First-principles data

According to r2SCAN, a (311) slab of Ba2BiGaO6 [Fm-3m] has a surface energy of 0.90 J/m2.
According to r²SCAN+rVV10, a (011) slab of Mn2TeCl2 [Ibam] has a surface energy of 0.31 J/m2.
At the r2SCAN level, a (100) slab of TcAs4 [P-1] (remark: may be polar) shows a surface energy of 0.91 J/m2.
According to r2SCAN, a (0001) slab of ScInS2 [P63/mmc] (remark: may be polar) has a surface energy of 0.58 J/m2.
According to r²SCAN+rVV10, a (01-12) slab of Zn2SnSbAsTe [P3m1] has a surface energy of 0.55 J/m2.
At the r2SCAN level, a (112) slab of W3Al8 [C2/m] shows a surface energy of 1.88 J/m2.
According to r²SCAN+U, the (010) surface of CaMnO3 [Pnma] (remark: may be polar) has a surface energy of 1.45 J/m2.
According to r2SCAN, a (210) slab of orthorhombic magnesium silicon nitride (remark: may be polar) has a surface energy of 2.33 J/m2.
According to r2SCAN, the (111) surface of Zn4Ge4SbAs7 [F-43m] has a surface energy of 0.36 J/m2.
At the r2SCAN level, a (10-10) slab of Mn2Co3NiSi3 [P63/mcm] shows a surface energy of 1.84 J/m2.
At the r2SCAN level, a (010) slab of Ti3CrSn8 [C2] shows a surface energy of 0.75 J/m2.
According to PBEsol, the (10-13) surface of Sc2Co3Si [P63/mmc] (no spin) has a surface energy of 2.25 J/m2.
At the r2SCAN level, a (010) slab of bismuth phosphate [C2/c] shows a surface energy of 0.24 J/m2.
At the r2SCAN level, a (010) slab of Bi2Tc2O7 [Ima2] shows a surface energy of 1.25 J/m2.
According to r2SCAN, a (11-23) slab of Ti4CrMnInAl [R3m] has a surface energy of 1.98 J/m2.
At the r2SCAN level, the (101) surface of NbRe2Rh5 [Pmmn] shows a surface energy of 2.85 J/m2.